hydroxylated α-cristobalite SiO2(101) with 4.9 single silanols per nm², etch step (*O)3SiF + HF(g) + NH3(g) → (*O)2SiF2 + *OH + NH3(g) (HF breaking the Si-O back bond, with NH3 as the proton's relay), lateral cell area of 1.63 nm² / r²SCAN+rVV10 / zero-point correction to the activation barrier (from the adsorbed state): -0.03 eV / zero-point correction to the transition-state energy (relative to the separated reactants): 0.17 eV / zero-point correction to the reaction energy (from the separated reactants to the separated products): 0.10 eV
hydroxylated β-Ga2O3 substrate, (010) face, OH site density 5.8 nm^-2 (terminal) and 5.8 nm^-2 (bridging), reaction O-H* + GaMe2(OiPr) → O-GaMe(OiPr)* + CH4 (first ligand exchange), 1.37 nm² slab cell / r²SCAN+rVV10 (remark: other bonds change too) / zero-point correction to the activation barrier (from the adsorbed state): -0.13 eV / zero-point correction to the transition-state energy (relative to the separated reactants): -0.07 eV
a-Si3N4 with 4.3 NH2/nm² and 4.3 NH/nm², etch step (*N)SiF3 + HF(g) → *NH + SiF4(g) (HF breaking the last Si-N back bond, with a neighbouring group of the surface as the proton's relay; once the site has reacted with 2 HF), reacting Si initially has nearest neighbors F at 1.58, 1.58 and 1.58 Å and N at 1.67 Å and loses its bond to the one at 1.67 Å, 1.16 nm² cell / r²SCAN+rVV10 (remark: one patch of a glass that a learned potential made; one site of one small amorphous model; the surface is metastable, as it has a lower form) / zero-point correction to the activation barrier (from an intermediate): -0.17 eV / zero-point correction to the transition-state energy (relative to the separated reactants): -0.03 eV / zero-point correction to the adsorption energy before reaction: 0.07 eV
pristine monoclinic HfO2(001), etch step CHF3(g) → CHF2 (on 1 Hf and 1 O) + F (on 2 Hf) (CHF3 breaking its C-F bond), lateral cell area of 1.06 nm² / r²SCAN+rVV10 (remark: other bonds change too; the surface is metastable, as it has a lower form) / zero-point correction to the activation barrier (from the adsorbed state): -0.17 eV / zero-point correction to the transition-state energy (relative to the separated reactants): -0.15 eV
clean (111) surface of Rh, reaction NH3 → NH2* + H* (dissociative adsorption), 0.99 nm² slab cell / r²SCAN+rVV10 (remark: r2SCAN+rVV10's magnetism here may be an artefact) / zero-point correction to the activation barrier (from the adsorbed state): -0.18 eV / zero-point correction to the transition-state energy (relative to the separated reactants): -0.06 eV / zero-point correction to the adsorption energy before reaction: 0.11 eV / zero-point correction to the reaction energy (from the separated reactants to the product): -0.05 eV
H-terminated Si(100)-(2×1) with one H per dimer atom, reaction Si-H* + La(iPrCp)3 → Si-La(iPrCp)2* + iPrCpH (ligand exchange on a hydrogen-ended surface), periodic cell with a 1.18 nm² cross section / r²SCAN+rVV10 (remark: crowded by its periodic images) / zero-point correction to the activation barrier (from the adsorbed state): -0.07 eV / zero-point correction to the transition-state energy (relative to the separated reactants): -0.07 eV
amorphous Al2O3 with 7.2 F per nm², etch step *AlF2 + HF(g) → *AlF2-F + H (on 1 O) (HF splitting its H-F bond), at a site with one Al that starts bonded to F at 1.65, F at 1.72, O at 1.79 and O at 1.82 Å, 1.11 nm² cell / r²SCAN+rVV10 (remark: one patch of a glass that a learned potential made; one site of one small amorphous model; the surface is metastable, as it has a lower form) / zero-point correction to the activation barrier (from the adsorbed state): -0.04 eV / zero-point correction to the transition-state energy (relative to the separated reactants): 0.02 eV / zero-point correction to the adsorption energy before reaction: 0.06 eV / zero-point correction to the reaction energy (from the separated reactants to the product): 0.13 eV
TiN(111) where the next N layer is entirely O, one in three of which bears H, reaction O-H* + TiCl4 → O-TiCl3* + HCl (first ligand exchange), 0.93 nm² slab cell / r²SCAN+rVV10 (remark: a structure isn't fully relaxed) / zero-point correction to the activation barrier (from the adsorbed state): -0.11 eV / zero-point correction to the transition-state energy (relative to the separated reactants): -0.10 eV / zero-point correction to the reaction energy (from the separated reactants to the separated products): -0.14 eV
(0001) surface of LaF3, ligand transfer F* + BBr3 → Br* + BFBr2, which hands Br to a top La atom (originally bonded to 9 F), lateral cell area of 1.33 nm² / r²SCAN+rVV10 / zero-point correction to the activation barrier (from the adsorbed state): -0.01 eV / zero-point correction to the transition-state energy (relative to the separated reactants): 0.03 eV / zero-point correction to the adsorption energy before reaction: 0.04 eV / zero-point correction to the reaction energy (from the separated reactants to the separated products): 0.03 eV
fluorinated m-ZrO2(-111) at 18.0 F/nm², etch step *ZrF4 + HCl(g) → *ZrF4-Cl + H (on 1 O), where Cl is shared with Zr (HCl splitting its H-Cl bond), before the step the site Zr has bonds of 1.97, 1.99 and 2.24 (to O) and 2.02, 2.07, 2.16 and 2.36 Å (to F), 1.33 nm² slab cell / r²SCAN+rVV10 (remark: the saddle may be that of another motion; the surface is metastable, as it has a lower form) / zero-point correction to the activation barrier (from the adsorbed state): 0.09 eV / zero-point correction to the transition-state energy (relative to the separated reactants): 0.15 eV
H/Ge(001)-(2×1), H-covered everywhere but the reaction site, reaction Ge2H6(g) → GeH3* + GeH3* (dissociative adsorption; GeH3 goes to the Ge atom and GeH3 to the Sn atom) at neighbouring atoms of two dimers in one row (bare Ge and bare Sn), 2.56 nm² slab cell / r²SCAN+rVV10 / zero-point correction to the activation barrier (from the adsorbed state): 0.00 eV / zero-point correction to the transition-state energy (relative to the separated reactants): 0.00 eV / zero-point correction to the adsorption energy before reaction: 0.01 eV / zero-point correction to the reaction energy (from the separated reactants to the product): 0.03 eV
InN (10-10) surface, otherwise clean, reaction C2H5* + H* → C2H6(g) (recombinative desorption) at two top atoms that face each other across a trough (In-C2H5 and N-H), 1.61 nm² slab cell / r²SCAN+rVV10 / zero-point correction to the activation barrier (from the start of the path): -0.14 eV / zero-point correction to the reaction energy (to the separated products): -0.02 eV
Ge(111) with a single hydrogen atom chemisorbed on each first-layer germanium atom, etch step (*Ge)SiBr3 + HF(g) → *GeH + SiBr3F(g) (HF breaking the last Si-Ge back bond), periodic slab with a lateral area of 1.25 nm² / r²SCAN+rVV10 / zero-point correction to the activation barrier (from the adsorbed state): -0.13 eV / zero-point correction to the transition-state energy (relative to the separated reactants): -0.09 eV / zero-point correction to the adsorption energy before reaction: 0.04 eV / zero-point correction to the reaction energy (from the separated reactants to the separated products): 0.01 eV
a-Si2N2O (1.7 NH2 nm⁻², 3.4 OH nm⁻², 3.4 NH nm⁻²), etch step (*O)Si(OH)3 + H2O(g) + H2O(g) → *OH + H2O(g) + Si(OH)4(g) (H2O breaking the last Si-O back bond, with a second H2O as the proton's relay; once the site has reacted with 2 H2O), initial coordination shell of the reacting Si: 4 O at 1.62, 1.62, 1.63 and 1.63 Å, scissile bond 1.62 Å, supercell area 1.18 nm² / r²SCAN+rVV10 (remark: one patch of a glass that a learned potential made; one site of one small amorphous model; the surface is metastable, as it has a lower form) / zero-point correction to the activation barrier (from the adsorbed state): -0.02 eV / zero-point correction to the transition-state energy (relative to the separated reactants): 0.19 eV / zero-point correction to the co-adsorption energy of both molecules before reaction: 0.21 eV
clean InSb (110) facet, reaction Si2H6(g) → SiH3* + SiH3* (dissociative adsorption; SiH3 goes to the In atom and SiH3 to the Sb atom) at two bonded surface atoms (bare In and bare Sb), 1.80 nm² slab cell / r²SCAN+rVV10 / zero-point correction to the activation barrier (from the adsorbed state): -0.05 eV / zero-point correction to the transition-state energy (relative to the separated reactants): -0.03 eV / zero-point correction to the adsorption energy before reaction: 0.02 eV / zero-point correction to the reaction energy (from the separated reactants to the product): 0.00 eV
clean GaAs (110) facet, reaction Si2H6(g) → SiH3* + SiH3* (dissociative adsorption; SiH3 goes to the Ga atom and SiH3 to the As atom) at two bonded surface atoms (bare Ga and bare As), 1.35 nm² slab cell / r²SCAN+rVV10 / zero-point correction to the activation barrier (from the adsorbed state): -0.04 eV / zero-point correction to the transition-state energy (relative to the separated reactants): -0.02 eV / zero-point correction to the adsorption energy before reaction: 0.03 eV / zero-point correction to the reaction energy (from the separated reactants to the product): 0.03 eV